Calculated properties

formula, system, method, remark, final-state energy relative to the isolated neutral passivated site and gas-phase NH₃ [eV]
near-interface Si dangling bond with three O neighbours in SiO₂/Si(001) (model 3), "3.6 Å into the amorphous SiO2 from interface 2, total charge 0, reaction: Si-H + NH3 → Si-NH2 + H2", r²SCAN+rVV10, one path at one site in one model; the products have a lower arrangement; not checked against measurements, -0.53